Simulation summary

compound, case, functional, remark, d_max(Si-H) within the adsorbate [Å]
"SiH₂CH₃ on the Si-terminated TiSi₂(111) slab (Strukturbericht C54, initial Cl adatom density 10.3 per nm²)", 1.36 nm² cell, rev-vdW-DF2, the surface itself rearranges; the layer rearranges into a lower form than its reference; the layer has a lower arrangement that the search missed; may include a further rebuilding of the surface, 1.65